WTaSe4, Fe-on-Ta substitution (Fe(Ta)) in a sheet, site fraction 1/6
functional: r2SCAN
remark: doubtful
work function: 5.38 eV

rock-salt InN [Fm-3m, cubic], (001) surface, slab thickness = 13.9 Å
functional: revPBE
remark: doubtful
work function: 4.06 eV

W2Ta, (10-10)-cut slab, ~8 Å slab cut parallel to {211} of the cubic parent structure, with Mo occupying the outermost W sites
functional: PBEsol
work function: 4.11 eV

rock-salt ScN, (001) surface, slab thickness = 13.5 Å
functional: WC
work function: 3.56 eV